Simulation summary

At the HSE06 on r2SCAN geometries level, a Ga atom (with a share of the trapped electrons; neighbours O at 1.84, 1.91 and 1.91 Å; nearest metal In at 2.67 Å; 1.42 Å from the defect) at an O vacancy (charge 0; the missing O was bonded to 1 In, 1 Ga and 1 Zn; nearest metals In at 1.4 Å, Ga at 1.4 Å, Zn at 2.6 Å, Zn at 3.4 Å and Zn at 3.5 Å) in amorphous InGaZnO4 of low density (5.24 g/cm³) (remark: such values missed their lab check; a learned potential made the glass) shows a quadrupole coupling C_Q of ⁷¹Ga of -17.9 MHz and a field-gradient asymmetry η of 0.63.